{"formula": "H:Si(100)-2×1 with both atoms of every dimer singly terminated", "case": "reaction Si-H* + SiH2(NEt2)2 → Si-NEt2* + SiH3(NEt2) (ligand's swap with surface hydrogen), 1.18 nm² cell", "xc": "rev-vdW-DF2//r2SCAN+rVV10", "remark": "not checked against measurements; a higher saddle may lie on the way; a lower path may exist; crowded by its periodic images", "activation energy from the adsorbed state [eV]": 1.19, "energy of the transition state with respect to the infinitely separated reactants [eV]": 0.51, "activation barrier for the reverse reaction, starting from the adsorbed products [eV]": 0.98, "overall kinetic barrier (largest E_later − E_earlier over all pairs of states, counting desorption) [eV]": 1.19}
{"formula": "O vacancy with added NH near the interface of SiO2 on Si0.75Ge0.25(001) strained to Si", "case": "0.3 Å into the Si0.75Ge0.25 from interface 1", "xc": "DFT-r2SCAN", "remark": "one site in one model; not checked against measurements", "Eb (positive if bound) relative to an isolated NH radical at fixed charge 0 [eV]": 6.17, "binding energy of NH (positive for bound) referenced to the free NH radical, EF at the valence-band maximum of Si0.75Ge0.25 [eV]": 6.17, "NH-radical binding energy, positive if bound, Fermi level at the gap center of Si0.75Ge0.25 [eV]": 6.17, "Eb(NH) relative to the isolated NH radical, Eb > 0 if bound, EF = EC of Si0.75Ge0.25 [eV]": 6.17}
{"formula": "intermediate in the aqueous cleavage of the Si-O bond of Si(OH)3-OAs(OH)2 (a cluster model of arsenic-doped oxide) by HO2⁻ (keeping its O-O bond)", "case": "3 further explicit waters, etchant at 1 mol/L, associative path; at this point: adduct", "xc": "B3LYP-D4/C-PCM", "r(Si–O_leaving) [Å]": 1.696}
{"formula": "isolated Ru adatom on 2 ML of pseudomorphic Rh on Cu(111)", "xc": "r2SCAN+rVV10", "remark": "not checked against measurements; a lower site may have been missed; the adatom is metastable, as it's lower once it enters or rearranges the surface; a lower route may have been missed; the adatom is partly embedded, or the surface buckles under it; probably depends on the cell's size; functionals disagree on its spin; the slab's magnetism may be an artefact; the added element's arrangement is assumed", "adatom migration barrier for hopping in the most favourable direction [eV]": 0.285, "second-lowest directional hopping barrier for surface diffusion [eV]": 0.394}
{"formula": "Al2O3/Si(001) stack", "case": "Al atom (bonded to 3 O at 1.79 to 1.81 Å and 1 Al at 2.46 Å; 1.6 Å from the defect's centre; 6.9 Å into the amorphous Al2O3 from the other interface) at an O vacancy (charge 0; 6.7 Å into the amorphous Al2O3 from the interface) in a stack", "xc": "DFT-HSE06", "remark": "one small model of the interface; includes a wider rearrangement of the stack", "q_Al (IAO, ground state) [e]": 0.94}
{"formula": "alpha-GaN", "case": "(Sc_Ga–Cd_Ga) defect complex, charge 0, spin 1/2, about Cs symmetry, nucleus: Ga with 4 N at 1.94 to 1.95 Å, 4.37 Å from the atom with the most spin, mean of 2 alike", "xc": "PBEsol on HSE06 geometries", "⁶⁹Ga quadrupolar coupling constant CQ [MHz]": 2.40, "net spin within the atom's Voronoi cell [electrons]": 0.001}
{"formula": "cyclo-[C(CHCH3)CHCHCHCH] on Al-terminated NiAl(100)", "xc": "optB88-vdW//rev-vdW-DF2", "remark": "the same calculation in rev-vdW-DF2 missed its lab check on binding energies", "harmonic free energy of adsorption at 10 Pa and 200 °C [eV]": -1.93, "harmonic free energy of adsorption at 10 Pa and 300 °C [eV]": -1.64, "harmonic free energy of adsorption at 10 Pa and 400 °C [eV]": -1.34}
{"formula": "monoclinic ZrO2", "sg": "P21/c, No. 14", "case": "(Ti_Zr–Si_Zr) defect complex, charge +1, spin 1/2, about C1 symmetry, nucleus: O with 1 Si at 1.67 Å and 2 Zr at 2.46 to 2.64 Å, 2.14 Å from the atom with the most spin", "xc": "DFT-HSE06", "remark": "a lower, rearranged state exists", "isotropic hyperfine interaction with the oxygen-17 nucleus [MHz]": -74.6, "uniaxial hyperfine constant b of the oxygen-17 nucleus (A∥ = a + 2b) [MHz]": -66.9, "¹⁷O quadrupole coupling constant [MHz]": 6.73, "electric field gradient asymmetry parameter": 0.35, "net spin within the atom's Voronoi cell [electrons]": 0.405, "local s-channel spin population (PAW-sphere projection) [electrons]": 0.012}